Computed values

rock-salt ZnTe was studied in AM05, where its average DOS within approximately ±0.2 eV of the Fermi level equals 0.494 states/eV per atom and its avg. Fermi velocity v_F equals 6.871 10⁵ m/s.

Within rSCAN, AlB2-type YB2 [P6/mmm] (under uniaxial strain of -0.75% in the [1-100] direction) is found to have an average DOS within approximately ±0.2 eV of the Fermi level of 0.286 states/eV per atom, an avg. Fermi velocity v_F of 6.571 10⁵ m/s, an E_strain of 0.809 meV per atom and a uniaxial stress (+ tensile, − compressive) of -2.743 GPa.

Within r2SCAN, ordered Sn0.5Ge0.5Pb3 [P-42m] (ε_biax = +1.5% in the (001) plane, all other strains zero) is found to have an average DOS within approximately ±0.2 eV of the Fermi level of 0.236 states/eV per atom, an E_strain of 3.850 meV per atom and a mean in-plane normal stress in the tension-positive convention of 1.008 GPa.

LaNiLi [P-62m] (under uniaxial strain of -1.2% in the [0001] direction) was studied in PBE, where its average DOS within approximately ±0.2 eV of the Fermi level equals 0.629 states/eV per atom, its E_strain equals 0.516 meV per atom and its uniaxial stress (+ tensile, − compressive) equals -0.573 GPa.

ordered NiSn0.75Si0.25 [Pm] ((010) in-plane biaxial strain of -1.5%) was studied in WC, where its average DOS within approximately ±0.2 eV of the Fermi level equals 0.317 states/eV per atom.

Within LDA, ZrTi2N3 [Immm] ((001) in-plane biaxial strain of +0.5%) is found to have an average DOS within approximately ±0.2 eV of the Fermi level of 0.426 states/eV per atom.

KGdIr2S6 [P4/mmm] was studied in PBE, where its average DOS within approximately ±0.2 eV of the Fermi level equals 0.871 states/eV per atom and its spin polarization near the Fermi level equals 2.38 %.

SbRuO3 [R3c] was studied in PBE, where its average DOS within approximately ±0.2 eV of the Fermi level equals 0.462 states/eV per atom.

Within LAK, TaW [Cmmm] (ε_biax = +2.4% in the (001) plane, all other strains zero) is found to have an average DOS within approximately ±0.2 eV of the Fermi level of 0.755 states/eV per atom, an avg. Fermi velocity v_F of 5.913 10⁵ m/s, an E_strain of 30.55 meV per atom and a mean in-plane normal stress in the tension-positive convention of 11.10 GPa.

B2 RuGa [Pm-3m] was studied in PW91, where its average DOS within approximately ±0.2 eV of the Fermi level equals 0.923 states/eV per atom, its avg. Fermi velocity v_F equals 4.695 10⁵ m/s, its direction-averaged Drude plasma frequency equals 7.317 eV and its direction-averaged resistivity scaling figure of merit (ρ_0λ) equals 5.819 10⁻¹⁶ Ω m².

A sheet of HfTaSe2Te2 (+4% uniaxial strain along a shortest lattice vector) was studied in PBE, where its average DOS within approximately ±0.2 eV of the Fermi level equals 0.479 states/eV per atom.

Within PBE, HfAlCSi [R3m] is found to have an average DOS within approximately ±0.2 eV of the Fermi level of 0.401 states/eV per atom and an avg. Fermi velocity v_F of 5.120 10⁵ m/s.